| compound | space group | system | method | theoretical energy band gap [eV] |
|---|---|---|---|---|
| RbNbO3 | R3m | on the lattice of KNbO3 | WC | 2.47 |